compound & space group & case & theory & remark & result \\
\hline
HfSiO$_4$ with an amorphous structure & - & reaction Si-O + H2S → Si-SH + H-O of one molecule with one Si-O bond, at one 1.61 Å bond picked for a low transition state and for a low product, with the attacked Si bonded to 4 O, and the leaving O to 1 Si and 1 Hf at an angle of 137° to the bond, at the transition state & r²SCAN+rVV10 & a learned potential made the glass; other bonds change too; the highest of 2 saddles; the attacked bond doesn't fully break; a higher saddle may lie on the way & ν$_{imag}$ (rest of the glass frozen) 675 cm^-1; Si(attacked)–O(leaving) distance 1.68 angstrom; Si···S separation of the attacked centre and the guest molecule's S 3.07 angstrom; separation of the migrating hydrogen from the molecule-derived sulfur 1.68 angstrom; d(O_leaving–H_transferred) 1.21 angstrom \\
polar orthorhombic (Pca21) Hf0.5Zr0.5O2 with uncompensated vacancies on 3.12% of the O sites & - & (001) film at -2% biaxial strain, one quasi-random Hf16Zr16O62 cell & r²SCAN+rVV10 & - & crystal volume per cation-sublattice site 32.49 Å^3; mean polar shift of the anions from ideal fluorite positions 0.317 angstrom; σ$_{in}$-plane, mean (+ tensile, − compressive) -9.9 GPa \\
Si–Ge oxidation reaction between ClO⁻ and the SiH$_2$(OH)–GeH$_3$ molecular cluster model of SiGe in aqueous solution & - & microsolvated by 3 additional waters, 1 mol/L etchant, concerted oxidation & LC-ωPBE-D3(BJ)/SMD//B3LYP-D4 & this method missed its lab check; the change with temperature is unreliable; only the oxidant's O transfer was searched, and its Cl transfer may be much faster; ωB97M-V's barriers for Ge and SiGe are far above those from measured etch rates & log10 of the per-bond transition state theory rate in s⁻¹ at 80 °C in 1 M etchant 5.1 \\
Si dangling bond (backed by two Si and one O) with added O near the interface of SiO2 on Si0.75Ge0.25(001) strained to Si & - & depth in Si$_{0.75}$Ge$_{0.25}$ = 0.8 Å, relative to interface 2 & HSE06 hybrid DFT & one site in one model; shallow levels aren't counted; a lower structure may be missing; the passivant also bonds to other atoms & equilibrium trap charge state with the Fermi level at E$_v$ of Si$_{0.75}$Ge$_{0.25}$ 0.00 e; q (E$_F$ at Si$_{0.75}$Ge$_{0.25}$ CBM) -1 e \\
O vacancy near the amorphous La$_2$O$_3$/amorphous SiO$_2$ interface & - & 1.5 Å from interface 2 in a-La$_2$O$_3$, coordinated by 4 La & HSE06 hybrid DFT & one site in one model & net spin moment, q = +1 1 μB; R$_{min}$(La-La) across the vacancy (charge +1) 4.00 angstrom; maximum Hirshfeld spin moment on a single atom (La), charge state +1 0.29 μB \\
ruthenium & P6$_3$/mmc & Pt randomly substituted for Ru, 12.0 defects per 100 lattice sites & r²SCAN on PBEsol geometries & - & electronic density of states at the Fermi energy, N(E$_F$) 0.75 states/(eV atom) \\
reaction Ir(cod)(Cp)* → Ir(cod)* + (Cp)* on Ir(111) precovered with 5.6 CO per nm² & - & 1.61 nm² cell, cod: 1,5-cyclooctadiene & harmonic transition-state theory on RPBE//rev-vdW-DF2 & the path may rise further; any barrier to entering the layer is left out; only an estimate, as no saddle converged; may be too fast, as any rise to the separated fragments isn't counted & log10(reaction probability per collision from the gas) at 300 °C, site blocking by the layer ignored -20.8 \\
monoclinic zirconia & P2$_1$/c & Rh$_{Zr}$, charge +1, spin 1, about C1 symmetry, nucleus: O with 4 Zr at 2.14 to 2.29 Å, 3.71 Å from the atom with the most spin & DD-PBE0 on HSE06 geometries & - & a$_{iso}$(¹⁷O) -1.93 MHz; electron–nuclear dipolar coupling constant T for ¹⁷O (A∥ = A$_{iso}$ + 2T) -1.06 MHz; ¹⁷O quadrupolar coupling constant C$_Q$ -0.79 MHz; Voronoi atomic spin population ρ 0.012 electrons \\
monoclinic gallium oxide & - & K$_{Ga}$, octahedral Ga site, -2 charge state, free-carrier scattering neglected, defect concentration 1×10²⁰ cm⁻³, directionally averaged & r²SCAN + T-matrix and Boltzmann transport & this method missed its lab check on dopants that give free carriers; the defect's scattering is probably a little low & κ$_{lat}$ at 300 K with the defect modeled as a pure force-constant perturbation 13.8 W m-1 K-1 \\
cuprous oxide & Pn$\bar{3}$m & Cl$_{O}$, spin magnetic moments of 1 and 0 μB in charge states 0 and -1, respectively, metastable in charge state 0 & DD-r²SCAN + one-dimensional multiphonon theory with HSE06 coupling & it has rearranged away from the named sites; one charge is never the lowest (negative U); from an extrapolated curve; other routes probably dominate; such values missed their lab check badly, and real capture can be far faster & hole capture cross section by direct multiphonon emission at 300 K for the defect in charge state -1 3.9e-19 cm² \\
aqueous-phase reaction between SiF$_3$(PH$_2$) and H$_2$O forming SiF$_3$(OH) and PH$_3$ & - & undissociated solutes at 1 mol L⁻¹ in pure water, no explicit solvent molecules & ωB97M-V/SMD//B3LYP-D4 & checked against only a few measurements & free energy of reaction ΔG$_r$ (T = 25 °C) -90.5 kJ/mol; ΔE$_{elec}$ of reaction -75.4 kJ/mol \\
solution-phase reaction CH$_3$C(O)OOH + Si(OH)$_3$(Si(GeH$_3$)$_2$(SiH$_3$)) → CH$_3$COOH + Si(OH)$_3$(OSi(GeH$_3$)$_2$(SiH$_3$)) (solvent: water) & - & undissociated solutes at 1 mol L⁻¹ in pure water, no explicit solvent molecules & ωB97M-V/SMD//B3LYP-D4 & checked against only a few measurements & free energy of reaction ΔG$_r$ (T = 25 °C) -515.9 kJ/mol; ΔE$_{elec}$ of reaction -523.3 kJ/mol \\
α-gallium nitride & - & Ag$_{Ga}$, charge 0, spin 1, about Cs symmetry, nucleus: Ga with 4 N at 1.94 to 1.95 Å, 1.94 Å from the atom with the most spin, mean of 2 alike, the lower in axial coupling's size of 2 such & DD-PBE0 on HSE06 geometries & the isotropic part lacks core polarization & ⁶⁹Ga isotropic hyperfine coupling -29.0 MHz; dipolar hyperfine coupling T(⁶⁹Ga) (A∥ = A$_{iso}$ + 2T) -0.50 MHz \\
IrO2 & P42/mnm & Hf migration by the vacancy mechanism, on Ir's site, paired with a vacancy of Ir & optB86b-vdW on r²SCAN geometries & the same calculation in r2SCAN missed its lab check; a structure wasn't relaxed in its final electronic state & activation energy of diffusion at a fixed vacancy concentration 4.50 eV \\
hydroxylated m-HfO$_2$(001) slab with 7.6 bridge-bonded OH per nm² of surface & - & Cl atom (bonded to Al, and to Hf of the surface) of intact adsorbed AlCl3, surface concentration Γ = 0.95 nm⁻² & PBEsol ΔSCF on r²SCAN+rVV10 geometries & not checked against measurements; at best metastable, as a reacted form is lower & chemical shift ΔE$_b$ of the chlorine 2p3/2 binding energy relative to chlorine bonded to aluminum in AlCl$_3$ vapour -2.04 eV \\
regular Si-O bond in the interfacial region of orthorhombic Hf$_{0.5}$Zr$_{0.5}$O$_2$(100) on amorphous SiO$_2$ & - & 0.6 Å into the amorphous SiO2 from interface 1, total charge 0, reaction: Si-O + HCl → Si-Cl + H-O & r²SCAN+rVV10 + transition-state theory with a kT/h prefactor & one path at one site in one model; not checked against measurements & log10(k$_{forward}$ [s⁻¹]), ZPE included, at 125 °C -25.7; log10(k$_{forward}$ [s⁻¹]), ZPE included, at 400 °C -9.7; log10 of the ZPE-corrected reverse rate constant in s⁻¹ at 125 °C -12.4; log10 of the ZPE-corrected reverse rate constant in s⁻¹ at 400 °C -1.8 \\
one Pt adatom on Si(111):Cl (one Cl on each surface Si) & - & - & r²SCAN+rVV10 & this method missed its lab check on barriers; the adatom is metastable, as it's lower once it enters or rearranges the surface; it may sink or react before it hops; it lies within the top layers, so is no ordinary adatom; the saddle lies beneath the surface & ΔE$_{hop}$, easy direction 0.437 eV \\
amorphous In-Ga mixed oxide with a molar In-to-Ga ratio of 1:5 & - & Ga atom (bonded to 5 O at 1.82 to 2.17 Å), defect-free, melt-quenched sample 7 & r²SCAN with semicore states & such values missed their lab check; a learned potential made the glass & NQCC C_Q for Ga-71 13.2 MHz \\
N adatom on the mixed Ni/Si-terminated NiSi(010) surface & - & axes b < a < c, the most weakly bound atom of an adsorbed layer of 5.2 N atoms/nm² (3 per cell), with the others left on the surface, most stable site & rev-vdW-DF2 & - & lowest of three vibrational eigenfrequencies with only the N atom free to move 353 cm^-1; middle of the three vibrational frequencies of N (host atoms fixed) 459 cm^-1; highest of three vibrational eigenfrequencies with only the N atom free to move 717 cm^-1 \\
clean Ag(111) single-crystal surface & - & ordered monolayer of the thiol C6HF5S (R-SH → RS* + ½ H2, R = pentafluorophenyl), 2.78 molecules per square nanometre, with 1 in the computational cell & BEEF-vdW on rev-vdW-DF2 geometries & not checked against measurements & work function of the bare surface 4.65 eV \\
amorphous In-Ga-Zn-O (In:Ga:Zn = 3:1:2) & - & O atom (neighbours Zn at 2.04 Å (which has 5 O), In at 2.10 Å (5 O), In at 2.18 Å (5 O), In at 2.28 Å (5 O); 2.36 Å from the defect) at an O vacancy (charge +2; the missing O was bonded to 4 In; nearest metals In at 2.3 Å, In at 2.4 Å, In at 2.5 Å, In at 2.6 Å and Ga at 3.5 Å) & LAK ΔSCF on r²SCAN geometries & not checked against measurements; a learned potential made the glass; without the cell's charged background, about 0.2 eV higher per unit of positive charge & E$_B$(O 1s) − ⟨E$_B$(O 1s, defect-free film)⟩ 0.51 eV \\
amorphous As2Se3 & - & reaction As-Se + HF → As-F + H-Se of one molecule with one As-Se bond, at one 2.4 Å bond picked as typical, with the attacked As bonded to 3 Se, and the leaving Se to 2 As at an angle of 100° to the bond & r²SCAN on r²SCAN+rVV10 geometries & barely checked against measurements; a learned potential made the glass; probably about 0.2 eV too low, to judge by coupled cluster on molecules; the highest of 2 saddles & transition-state energy relative to the gas-phase molecule and pristine glass 1.19 eV; activation energy E$_a$ from the lowest-energy pre-reaction state at the bond 1.45 eV \\
BH2 adsorbed on Rh(211) precovered with 1.7 acac per nm² & - & 1.78 nm² cell, acac: acetylacetonate & r²SCAN+rVV10//rev-vdW-DF2 & the same calculation in rev-vdW-DF2 missed its lab check on clean surfaces; an adsorbed state may be short-lived; the slab's lower magnetic state isn't used; the clean surface's cell may differ in width & shift in adsorption energy vs. the clean surface (positive if weaker) 0.06 eV \\
an N dangling bond (backed by two Si and one Ga) with added F near the interface of Si3N4 on the polar faces of GaN & - & 1.1 Å into the amorphous Si3N4 from interface 1, the Ga face, (0001), of GaN against Si3N4 & TASK & one site in one model; one charge is only metastable; the glass itself may hold the carrier; a lower structure may be missing; the passivant doesn't stay bonded at the defect; the defect moves or rebonds away from this site; a nearby site is lower; a lower state of another sort isn't counted; the same calculation in HSE06 missed its lab check & 0/-1 trap level above the GaN valence band edge -0.27 eV \\
wurtzite aluminum nitride & - & Li$_{Al}$, charge +1, spin 3/2, about C3v symmetry, nucleus: Al with 4 N at 1.87 to 1.90 Å, 1.9 Å from the atom with the most spin, mean of 6 alike & r²SCAN on HSE06 geometries & the isotropic part lacks core polarization & isotropic ²⁷Al HFCC -8.64 MHz; ²⁷Al anisotropic hyperfine constant b (A∥ = a + 2b) 0.33 MHz \\
β-Si$_3$N$_4$(0001) with NH$_2$ and NH coverages of 6.0 and 6.0 nm⁻² & - & band of the twist of NH2 bonded to Hf and Si (mixed with the rock of NH2 bonded to Hf and Si; the 3rd highest in wavenumber of 3 such; one mode per cell) at the reacting site after the step N-H* + HfBr4 → N-HfBr3* + HBr, A$_{cell}$ = 1.5 nm² & GGA-PBEsol & such values missed their lab check in r2SCAN+rVV10; the product may have lower forms; less sure, as it couples to atoms that were held & wave number (harmonic) 669 cm^-1 \\
the reaction SiH4* → SiH3* + H* on Si-terminated PtSi(011) (axes b < a < c) precovered with 3.8 CH3 per nm² & - & 1.58 nm² cell & optB88-vdW//rev-vdW-DF2 & the same calculation in rev-vdW-DF2 missed its lab check on clean surfaces' barriers; it binds differently on the clean surface & transition-state destabilization relative to the clean surface, both energies referenced to the gas (positive = less stable) 0.15 eV \\
N on O's site near the interface of amorphous SiO2 on amorphous InGaZnO4 & - & 1.3 Å into the amorphous InGaZnO4 from interface 1 & HSE06 hybrid DFT & one site in one model; a metastable level; the glass itself may hold the carrier; includes a wider rearrangement of the stack; an unsure charge correction; its depth differs with its charge; this method missed its lab check & +7/+6 CTL referenced to the VBM of amorphous InGaZnO$_4$ 1.93 eV; +4/+3 CTL referenced to the VBM of amorphous InGaZnO$_4$ 1.70 eV \\
amorphous In-Ga-Zn oxide (In:Ga:Zn = 10:1:1) & - & O atom (bonded to 3 In and 1 Ga; to 3 In without the defect; 3.52 Å from the defect) at interstitial H (charge +1; as a hydroxyl; nearest metals Ga at 2.4 Å, In at 2.6 Å, In at 2.8 Å, In at 2.9 Å and Zn at 3.2 Å) & LAK on r²SCAN geometries & such values missed their lab check; a learned potential made the glass; includes a lasting rearrangement of the glass & ¹⁷O C_Q -1.99 MHz \\
GaP (110) surface, no adsorbates & - & etch step *GaF2 + HF(g) → *GaF2-F + H (on 1 P), where F is shared with Ga (HF splitting its H-F bond; once the site has reacted with 2 HF), A = 1.25 nm² per surface cell & rev-vdW-DF2//r²SCAN+rVV10 & not checked against measurements; a barrierless path may exist & E$_a$ (relative to an intermediate) 0.52 eV; ΔE$_{TS}$ (relative to the separated reactants) -0.67 eV; reverse reaction barrier with an intermediate as the initial state 0.59 eV \\
4H-silicon carbide & - & Co$_{i}$, 4H polytype, charge state +1, spin S = 2/2 & PBEsol (partly with r²SCAN force constants) + T-matrix & not checked against measurements; the defect's scattering is probably a little low; a charged defect's resonance can depend on the cell's size; leaves out scattering by the defect's spin or reorientation & lowest resonant phonon-scattering frequency, sharp or broad, from the scattering phase shifts 4.3 THz \\
amorphous In-Ga-Zn-O (In:Ga:Zn = 5:1:6) & - & O atom (bonded to 3 In and 1 Zn; 3.12 Å from the defect) at an O vacancy holding two H (charge +2; as one H on metal and a hydroxyl; the missing O was bonded to 4 Zn; nearest metals Zn at 1.9 Å, Zn at 1.9 Å, Zn at 2.0 Å, Zn at 2.0 Å and Ga at 3.6 Å) & r2SCAN meta-GGA & not checked against measurements; a learned potential made the glass; without the cell's charged background, about 0.2 eV higher per unit of positive charge; with the core hole its sign may differ & initial-state oxygen 1s core-electron binding energy minus its mean value in the film without defects 0.22 eV; initial-state O 1s core-level binding energy shift relative to the same atom in the defect-free structure 0.07 eV \\